Computed values

[DFT-PBE] NbReSi in P-62m, (10-10) surface, 17.8 Å film: surface formation energy = 2.56 J m-2
[MACE-MPA-0 (machine-learned potential)] Ag2Ni3Sn2 in Cm: B0 = 83 GPa
[optB88-vdW] trigonal MoSeTe in P3m1, two-dimensional crystal, 2L (remark: doubtful): electron affinity χ = 4.97 eV
[r²SCANh] monoclinic Na2AgIn3S6 in C2/m, P substituting for S (PS) (site 2 of 2), 1/18 substitution (remark: doubtful): net μ_spin per cell = 0.500 Bohr magnetons, largest atomic spin magnetic moment = 0.116 Bohr magnetons